DFT results

r²SCAN+rVV10 predicts that ZnCu₂GeTe₂S₂ [P2₁2₁2, orthorhombic] has a magnetization M of 0.00 μB/atom. r²SCAN+rVV10 gives the (0001) surface of Sr5Nb4O15 [P-3c1] an ionization potential (IP) of 5.57 eV. HSE06+D3 predicts that cadmium metagermanate ilmenite [R3̄, rhombohedral] has a formation energy per atom of -1.55 eV per atom. r²SCAN+rVV10 gives BiSb2Te3 [P-3m1] a hyperbolic bandwidth of 0.00 eV, a C* value in CIELAB colour space of 2, a color coordinate L* of 88, a colour coordinate a* of 0.00, a CIELAB yellow-blue coordinate b* of -2 and a solar-weighted absorptance of a planar surface of 34 %. r²SCAN gives RhZr₄Si [I422, tetragonal] a calculated bandgap energy of 0.00 eV. HSE06 predicts that Ga₅As₃S₃ [Pmm2, orthorhombic] has a p-type Fermi surface complexity factor calculated with the HSE06 hybrid functional of 5.7, a hole mass m_h along the lowest-mass direction with the HSE06 hybrid functional of 0.11 m₀, a smallest HSE06 direct gap between the top two valence bands near the band edge of 0.43 eV, an assured HSE06 complexity factor for holes of 5.7 and an assured HSE06 hole DOS effective mass of 0.91 m₀. the Boltzmann equation for a metal (on r²SCAN's electron-phonon coupling, with PBEsol's spin-orbit correction) predicts that Al₃PdTh [I4mm, tetragonal] has an electron mean free path λ at 300 K (r2SCAN, with any SOC correction) of 16.3 nm, a ρ_ph(300 K) of 14.44 μΩ cm, a line resistivity at 8 nm linewidth and 300 K (square cross-section, r2SCAN with any spin-orbit coupling correction) of 35.3 μΩ cm, an electron Drude lifetime τ_D at T = 300 K from r2SCAN, with spin–orbit correction if any of 21.2 fs, a ρ_max/ρ_min over directions (r2SCAN, SOC-corrected where applicable) of 1.03 and a lowest principal value of ρ_e-ph at 300 K from r2SCAN with any correction for spin-orbit interaction of 14.28 μΩ cm. r²SCANh predicts that Al₂Mg₂SrN₄ [Cm, monoclinic] has a clamped-ion dielectric permittivity ε(∞) of 4.61, a frequency of the lowest Γ-point optical mode of 112 cm-1 and a max. Gamma-point phonon frequency (incl. LO/TO splitting) of 828 cm-1.